DFT results

Task: estimate the PBEsol result for Mg3Zn3Al4N8 [C2] (+1.5% uniaxial strain along [010]) (remark: doubtful).
Answer: hole conductivity effective mass (directional harmonic mean) 1.171 m_e

Q: What does PBE give for WMoO6 [P4/n] (-2.25% uniaxial strain along [100]) (remark: doubtful)?
A: The hole conductivity effective mass (directional harmonic mean) is 4.508 m_e.

Q: What does PBEsol give for rutile (TiO2)?
A: The hole conductivity effective mass (directional harmonic mean) is 2.917 m_e.
Experimentally, TiO2 (anatase, I41/amd) has a hole mass of 0.8 m_e.

Q: What does PBEsol give for Rb2AgSbCl6 [Fm-3m]?
A: The hole conductivity effective mass (directional harmonic mean) is 0.352 m_e.

Q: What does PBE give for BaCaSn2O6 [P4/mmm] (remark: doubtful)?
A: The hole conductivity effective mass (directional harmonic mean) is 1.722 m_e.

Q: What does PBEsol give for Ta2O5 [Cmmm] (ε_biax = -1% in the (100) plane)?
A: The hole conductivity effective mass (directional harmonic mean) is 2.147 m_e.

Task: estimate the LDA result for YScTa2O8 [P2] (ε_biax = +1% in the (001) plane).
Answer: hole conductivity effective mass (directional harmonic mean) 2.323 m_e, strain-induced change in total energy 1.641 meV per atom and direction-averaged in-plane stress σip (positive for tension) 2.217 GPa

Task: estimate the PBE result for Si3CO8 [C2/m].
Answer: hole conductivity effective mass (directional harmonic mean) 1.586 m_e

Q: What does revPBE give for Rb2Mg8YLuSb8 [C2/m] (ε_biax = +2% in the (001) plane)?
A: The hole conductivity effective mass (directional harmonic mean) is 0.215 m_e.

Q: What does PBEsol+D3(BJ) give for Al3P2As [P3m1]?
A: The hole conductivity effective mass (directional harmonic mean) is 0.314 m_e, the Hill-averaged shear modulus GH is 43.35 GPa, the VRH Young's modulus is 111.4 GPa, the single-crystal elastic constant C11 is 153.0 GPa and the single-crystal elastic constant C12 is 57.51 GPa.

Task: estimate the r2SCAN result for Pb3SnTi2O9 [P4/mmm] (remark: doubtful).
Answer: hole conductivity effective mass (directional harmonic mean) 0.505 m_e

Task: estimate the PBE result for Hf8O13 [R-3] (remark: doubtful).
Answer: hole conductivity effective mass (directional harmonic mean) 0.710 m_e

Q: What does r2SCAN+D3(BJ) give for Ga4Se3S [P3m1] (ε_biax = -4.5% in the (0001) plane)?
A: The hole conductivity effective mass (directional harmonic mean) is 0.442 m_e, the strain-induced change in total energy is 44.87 meV per atom and the direction-averaged in-plane stress σip (positive for tension) is -7.157 GPa.

Q: What does LDA give for InGa4N5 [R3m] ((0001)-plane biaxial strain: +3%, cell clamped out of plane)?
A: The hole conductivity effective mass (directional harmonic mean) is 0.357 m_e and the direction-averaged in-plane stress σip (positive for tension) is 11.70 GPa.

Q: What does r2SCAN give for Sr2GeSi2O8 [P4bm] (remark: doubtful)?
A: The hole conductivity effective mass (directional harmonic mean) is 6.687 m_e.

Task: estimate the WC result for Ga3AlP3As [Cm] (+3% uniaxial strain along [010]).
Answer: hole conductivity effective mass (directional harmonic mean) 0.183 m_e, strain-induced change in total energy 6.961 meV per atom and uniaxial stress σ (positive in tension) 3.502 GPa

Q: What does PBEsol give for Mg2BVO6 [R3] (uniaxial ε_[11-20] = -4.5%, ε⊥ = 0)?
A: The hole conductivity effective mass (directional harmonic mean) is 2.046 m_e, the strain-induced change in total energy is 19.65 meV per atom and the uniaxial stress σ (positive in tension) is -15.14 GPa.

Task: estimate the PW91 result for ZrSiO4 [I41/amd] (+3% biaxial strain in the (100) plane, other dimensions held).
Answer: hole conductivity effective mass (directional harmonic mean) 2.507 m_e

Task: estimate the PBEsol result for Sr2HfTiO6 [Pmm2] (+3% shear strain between [010] and [100]) (remark: doubtful).
Answer: hole conductivity effective mass (directional harmonic mean) 1.289 m_e

Task: estimate the PBE result for HfZrSi2O8 [I-4m2] (ε_biax = -3% in the (110) plane).
Answer: hole conductivity effective mass (directional harmonic mean) 2.248 m_e

Q: What does r2SCAN give for Mg4GeSiO8 [P3m1]?
A: The hole conductivity effective mass (directional harmonic mean) is 3.851 m_e.

Task: estimate the r2SCAN+D3(BJ) result for W2Mo2S7Se [Pm].
Answer: hole conductivity effective mass (directional harmonic mean) 0.729 m_e

Q: What does r2SCAN give for Th2N2Te [I4/mmm]?
A: The hole conductivity effective mass (directional harmonic mean) is 0.380 m_e.

Q: What does WC give for matlockite PbFCl (ε_biax = +1.5% in the (001) plane)?
A: The hole conductivity effective mass (directional harmonic mean) is 1.451 m_e.

Q: What does PBE give for Sr2ZrPbO6 [P4/mmm] (same cell size and shape as Sr2TiPbO6) (remark: doubtful)?
A: The hole conductivity effective mass (directional harmonic mean) is 0.558 m_e.

Q: What does PBEsol give for cubic CsPbF3 (uniaxial ε_[001] = +1.5%, ε⊥ = 0)?
A: The hole conductivity effective mass (directional harmonic mean) is 0.326 m_e, the strain-induced change in total energy is 0.983 meV per atom and the uniaxial stress σ (positive in tension) is 1.291 GPa.

Task: estimate the r2SCAN result for NaLaHfTiO6 [F-43m] (remark: doubtful).
Answer: hole conductivity effective mass (directional harmonic mean) 1.396 m_e

Task: estimate the PBEsol result for YLuTa2O8 [P2] ((001)-plane biaxial strain: +3%, cell clamped out of plane).
Answer: hole conductivity effective mass (directional harmonic mean) 1.826 m_e, strain-induced change in total energy 18.58 meV per atom and direction-averaged in-plane stress σip (positive for tension) 7.897 GPa

Task: estimate the LDA result for GaAl3As4 [Cm] (strained +4.5% in shear between [001] and [010]).
Answer: hole conductivity effective mass (directional harmonic mean) 0.222 m_e, strain-induced change in total energy 5.860 meV per atom and shearing stress (τ) 1.860 GPa

Task: estimate the PBEsol result for CaSb2O6 [P-31m] (on the lattice of PbSb2O6).
Answer: hole conductivity effective mass (directional harmonic mean) 3.944 m_e

Task: estimate the AM05 result for KYTi2O6 [P4/mmm].
Answer: hole conductivity effective mass (directional harmonic mean) 1.411 m_e

Q: What does PBEsol give for LaZrNO2 [Pmma] (remark: doubtful)?
A: The hole conductivity effective mass (directional harmonic mean) is 0.596 m_e.